Calculated properties

famatinite (Cu3SbS4), Re_Cu (site 1 of 2), 1/12 substitution; DFT (LDA); density of states N(E) averaged over approximately EF ± 0.4 eV: 0.340 states/eV per atom
ordered Ga0.5Al1.5NAs (P3m1, #156), Te_As (next to 4 Al), 1/8 substitution; MVS; density of states N(E) averaged over approximately EF ± 0.4 eV: 0.062 states/eV per atom
ordered InAs0.4Sb0.6 (C2/m, #12), neutral In_i, cell size N_atoms = 30; DFT-PBEsol; density of states N(E) averaged over approximately EF ± 0.4 eV: 0.467 states/eV per atom
MnRu4Ge3 (I4/mmm, #139), Al_Ge (14-fold site), 1/12 substitution; DFT-PBEsol; density of states N(E) averaged over approximately EF ± 0.4 eV: 0.463 states/eV per atom; spin polarization near the Fermi level: -0.54 %; net spin magnetic moment per cell: 0.124 Bohr magnetons; largest single-site spin moment (m_max): 2.976 Bohr magnetons